Calculated properties

RPBE ΔSCF on r2SCAN+rVV10 geometries predicts that a C atom (bonded to 3 H and N; one of 6 alike) of intact adsorbed ZrCp(NMe2)3 on p(2×1)-O/Mo(110) (0.5 ML, threefold hollow) (θ = 0.89 nm⁻²) (remark: its lab check passed, but had no case like this; at best metastable, as a reacted form is lower) has a C 1s binding energy (referenced to the Fermi level, calibrated to one measured line) of 285.22 eV.

PBEsol ΔSCF on r2SCAN+rVV10 geometries gives a C atom (in a molecule with no bond to the surface; bonded to 3 H and C) of intact adsorbed BuPO3H2 on (101) surface of α-cristobalite SiO2 with a single-silanol density of 4.9 nm⁻² (θ = 0.61 nm⁻²) (remark: its lab check passed, but had no case like this) an EB(C 1s) (adsorbate-free surface E_vac = 0, calibrated to one experimental line) of 290.34 eV.

r2SCAN ΔSCF on r2SCAN+rVV10 geometries predicts that a C atom (bonded to 2 O and C, and to Si of the surface) of intact adsorbed EtCOOH on bare C54-TiSi2(001) (coverage 0.64 per nm²) (remark: its lab check passed, but had no case like this; the thin slab distorts; the surface is metastable, as it has a lower form; a bond of the surface opens) has a C 1s binding energy (referenced to the Fermi level, calibrated to one measured line) of 287.22 eV.

HSE06 ΔSCF on r2SCAN+rVV10 geometries predicts that a C atom (in C3H7Cl2Si; bonded to 2 H, C and Si) of reacted Si(nPr)Cl3 (split into C3H7Cl2Si (on Hf and O) and Cl (on Hf)) on hydroxylated (-111) surface of monoclinic HfO2 with 2.3 terminal and 2.3 bridging OH groups per nm² (θ = 0.76 nm⁻²) (remark: its lab check passed, but had no case like this; other products may be lower) has an EB(C 1s) (adsorbate-free surface E_vac = 0, calibrated to one experimental line) of 289.34 eV.